Calculated properties

With r²SCAN ΔSCF on r²SCAN+rVV10 geometries, we obtain for a surface Hf atom (bonded to 6 O, and to C of the adsorbate; 1.4 Å below the adsorbate-free surface's top heavy atom) beside intact adsorbed AlMe3 on amorphous HfO2 with 6.7 OH per nm² (coverage 0.84 per nm²) (remark: its lab check passed, but had no case like this; one small patch, and a learned potential made the glass; a bond of the surface opens; less sure for a transition metal in a compound) a Hf 4f7/2 binding energy shift relative to the substrate peak of 0.87 eV, an initial-state Hf 4f7/2 chemical shift referenced to the substrate signal of 0.67 eV and a final-state contribution to the Hf 4f7/2 core-level shift relative to the substrate peak of 0.20 eV.